DFT results

| crystal | symmetry | method | optical birefringence at a wavelength of 193 nm based on the HSE06 electronic structure | HSE06 refractive index at 193 nm |
|---|---|---|---|---|
| triclinic CuV2O6 | P-1 | HSE06 | 0.460 | 2.43 |
| monoclinic Ag5ScF8 | C2 | HSE06 | 0.056 | 1.90 |
| TlFeF6 | R-3 | HSE06 | 0.048 | 1.96 |
| rhombohedral NdAg3Te3 | R-3 | HSE06 | 0.072 | 1.60 |
| SmAg3Se3 | R-3 | HSE06 | 0.147 | 2.06 |
| GdCr3(BO3)4 | R32 | HSE06 | 0.185 | 2.26 |
| orthorhombic TiSn7O16 | Immm | HSE06 | 0.225 | 2.08 |
| monoclinic Ca2Mn3O8 | C2/m | HSE06 | 0.254 | 1.89 |
| tetragonal Tl2VF5 | P4/mmm | HSE06 | 0.152 | 2.16 |
| cubic Li3VSe4 | P-43m | HSE06 | 0.000 | 0.99 |
| rhombohedral Ba2SrTeO6 | R-3 | HSE06 | 0.037 | 2.33 |
| hexagonal Ga3AlSe4 | P6_3mc | HSE06 | 0.154 | 2.24 |
| Rb2PdF5 | P4/mmm | HSE06 | 0.805 | 1.94 |
| aragonite-type LaBO3 | - | HSE06 | 0.135 | 2.12 |